Computed values

formula; symmetry; system; functional; remark; result
product complex of the gas-phase ligand exchange Ir(acac)(cod) + BCl3 → Ir(cod)Cl + BCl2OC(CH3)(CHC(CH3)(O)); -; "singlet; acac: acetylacetonate, cod: 1,5-cyclooctadiene"; PBE0-D3(BJ)//ωB97X-D3(BJ); not checked against measurements; enthalpy at 298 K relative to the separated reactants -141.8 kJ/mol
O vacancy in the interfacial region of orthorhombic HfO2(100) on amorphous SiO2; -; 3.0 Å inside o-HfO2 from interface #2, site with 4 Hf neighbours; r2SCAN; "one site in one model; shallow levels aren't counted; the defect moves or rebonds away from this site; a nearby site is lower; a lower state of another sort isn't counted"; "stable charge with the Fermi level at the VBM of orthorhombic HfO2 2 e; stable charge with the Fermi level at the CBM of orthorhombic HfO2 -2 e"
slab model of the tetragonal HfO2 (101) surface (P42/nmc, free-standing, 5 cation layers); -; indexed with a = 3.6 Å, b = 3.6 Å, c = 5.2 Å, 2 × (O → NH) per 45 Å² on each surface; r²SCAN+rVV10; "not checked against measurements; the bare film is only metastable; it may have no barrier to the lower form; sensitive to the arrangement of H; only metastable"; change in ionisation energy from the bare film (from the bulk band edge, mean of both faces) -0.98 eV
amorphous In-Zn oxide (In:Zn = 2:1); -; "O atom (of a hydroxyl; neighbours Zn at 1.96 Å (which has 4 O), In at 2.12 Å (6 O); H at 0.990 Å; 0.99 Å from the defect) at interstitial H (charge -1; as a hydroxyl; nearest metals In at 2.5 Å, Zn at 2.5 Å, In at 2.6 Å, In at 2.7 Å and In at 3.0 Å)"; LAK on r²SCAN geometries; "such values missed their lab check; a learned potential made the glass; it may ionize in a larger cell; metals trap two of the electrons, and in HSE06 such forms are almost never as stable as charge +1; the sign means little, as η is near 1"; "quadrupole coupling C_Q of ¹⁷O -4.37 MHz; field-gradient asymmetry η 0.86"
hexagonal Ta5N6; #193; silver diffusing interstitially; PBEsol on r²SCAN geometries; "not checked against measurements; a lower path may be missing; may be a little too low, as the path may rely on the cell's periodic images"; "migration barrier (within the (001) plane) 3.99 eV; upper bound on the migration barrier (in all three dimensions) 6.74 eV; solution energy at the highest saddle (against bulk Ag) 8.50 eV"
one H substituting for O in amorphous In-Ga-Mg oxide (In:Ga:Mg = 1:1:1); -; mean across sites; HSE06 (relaxed in HSE06); "a learned potential made the glass; not checked against measurements; the RPA puts such levels lower in energy; some of its traps are shallow in r2SCAN, and may ionise in a larger cell"; "transition level below conduction band (+1/-1) -0.24 eV; transition level below conduction band (+1/-1, after any downhill hop at each charge) -0.38 eV"
bare Ag(111); -; ordered monolayer of the sulfonic acid C10H5F17O3S (R-SO3H → RSO3* + ½ H2, R = 1H,1H,2H,2H-perfluorodecyl), 2.32 molecules per nm², 1 per cell; r²SCAN+rVV10 on rev-vdW-DF2 geometries; "this kind of calculation missed its lab check; such changes were mostly too negative"; change in work function on coating 0.84 eV
MgZn7Se8; F-43m; interstitial Mn, an ordered alloy, with the pure elements as reservoirs; HSE06; "a lower state may be missing; a hybrid suits this metal reservoir poorly; not checked against measurements"; "formation energy with Fermi level in mid gap 0.32 eV; most stable charge with Fermi level in mid gap 2 e; formation energy with Fermi level at valence band top (charge +2) -2.18 eV; formation energy with Fermi level at valence band top (charge +1) -0.14 eV"
bare Cu(110); -; "O atom (in OH; bonded to H, and to 2 Cu of the surface) of the adsorbed product of the step H2O → OH* + H* (H2O dissociates at a bond to H), coverage 0.93 per nm²"; PBEsol ΔSCF on r²SCAN+rVV10 geometries; "not checked against measurements; the product may have lower forms"; core-level O 1s binding-energy shift (relative to O bonded to 2 H in gaseous H2O, after adding the adsorbate-free surface's work function) -4.77 eV
symmetric Σ5 [001] tilt grain boundary on the (210) plane of CsCl-type NiAl containing W in place of Ni; -; solute concentration per unit boundary area: 1.36 nm⁻²; PBEsol + Landauer transport; "the same calculation in r2SCAN missed its lab check on pure metals' clean boundaries; may not be converged"; "specific resistance added to the clean boundary's 0.221 fΩ m²; specific resistance 1.00 fΩ m²; mean electron reflection probability 50.7 %; Landauer conductance per area 0.5046 ×10¹⁵ S/m²"
Pd2Si; P-62m; free-standing 1.24 nm diameter [0001] nanowire, 30 atoms per repeat, as Pd20Si10; RPBE on rescaled r²SCAN geometries; this method missed its lab check on elements' work functions; work function 4.42 eV
Si2N2O; Cmc21; sinoite structure, axes c < b < a, in tension along [010], other stresses relaxed; r2SCAN; -; "volume change (at 15% tensile strain) 7.3 %; volume change (at 17.5% tensile strain) 8.1 %; volume change (at 20% tensile strain) 8.9 %; volume change (at 22.5% tensile strain) 9.5 %; volume change (at 25% tensile strain) 10.2 %; volume change (at 27.5% tensile strain) 10.9 %"
alpha-quartz SiO2; -; (Zr_Si + Hf_Si) complex, charge +1, spin 1/2, about C1 symmetry, nucleus: Zr with 6 O at 1.90 to 2.82 Å, part of the defect, 2.19 Å from the atom with the most spin; DD-PBE0 on HSE06 geometries; the isotropic part lacks core polarization; axial ⁹¹Zr hyperfine coupling b (A∥ = a + 2b) -0.25 MHz
F-43m InSb host with bismuth incorporated at 1.56% of the antimony lattice positions (2.3×10²⁰ cm⁻³); -; regular array of uncharged dopant atoms, r2SCAN+rVV10-optimized cell of the undoped host, spin-orbit effects omitted; r2SCAN; not checked against measurements; dopant scattering potential for electrons (rms matrix element times cell volume, between states 0.83 Å⁻¹ apart and 0.75 eV from the band edge) 18 eV Å³
short-circuited VN(111)/Al0.86B0.14N(0001)/VN(111) capacitor with a wurtzite film and V-terminated electrodes; -; 8 cation planes across the film, ordered cation sublattice with zigzag chains of the minority species, film's in-plane lattice imposed on NaCl-type VN, no domain walls; r²SCAN+rVV10; "not checked against measurements; an interface reacted; sensitive to spin"; electric displacement field in the film's middle 140.2 μC/cm²
amorphous In-Ga-Zn oxide (In:Ga:Zn = 4:2:3); -; "O atom (bonded to 1 In, 2 Ga and 1 Zn; 2.97 Å from the defect) at an O vacancy with one H 3.4 Å away (charge -1; as H on metal; the missing O was bonded to 1 In, 1 Ga and 2 Zn; the metals nearest to the vacant site are In at 1.4 Å, In at 2.1 Å, In at 2.1 Å, Zn at 3.0 Å and Ga at 3.4 Å)"; r2SCAN; "not checked against measurements; a learned potential made the glass; metals trap two of the electrons, and in HSE06 such forms are almost never as stable as charge +1; without the cell's charged background, about 0.2 eV higher per unit of positive charge; with the core hole its sign may differ"; "initial-state O 1s binding-energy shift (relative to its element's mean in the defect-free film) 0.89 eV; initial-state O 1s binding-energy shift (relative to the same atom without the defect) -0.08 eV"